We ran HSE on Si(001)/PtSi(001) heterointerface with N atoms occupying Si sites (areal density 0.84 × 10¹⁴ cm⁻²) (remark: another sort of site lies lower; the Fermi level reaches a band edge; this method puts another site lower; an idealized interface; the same calculation in r2SCAN failed its lab check) and found that its shift of the electron barrier (doped less clean) is 0.13 eV.
We ran r²SCAN on P in place of Si at the interface of C49-TiSi2(131) on Si(111) (0.65×10¹⁴ per cm²) (remark: an idealized interface; this method failed its lab check) and found that its shift of the electron barrier (doped less clean) is -0.07 eV.